DFT results

| formula | symmetry | system | method | remark | result |
|---|---|---|---|---|---|
| ditungsten nitride | P63/mmc | dilute O substitutional on N | DFT-r2SCAN | with a chemical potential of -0.96 eV for the replaced atom | heat of solution from its element -1.59 eV |
| Tl2TeO3 | P21/c | interstitial H, in the growth that favours it most | r²SCAN+rVV10 with HSE06 band edges | - | formation energy with Fermi level in mid gap 0.57 eV |